the surface reaction HCHO_ads → HCO_ads + H_ads on Mo(110) with 6.2 × 10¹⁴ cm⁻² of preadsorbed Br (1.12 nm² surface supercell) was studied in rev-vdW-DF2 (remark: this method missed its lab check on clean surfaces' barriers), where its activation barrier from the adsorbed reactant equals 0.33 eV, its reverse activation barrier from the separately adsorbed products equals 0.99 eV and its energy of the transition state less that on the clean surface, both relative to the gas equals 0.56 eV.